Simulation summary

Sc4CPb2 (space group I4/mmm) / r2SCAN+SOC / E_f: -0.82 eV per atom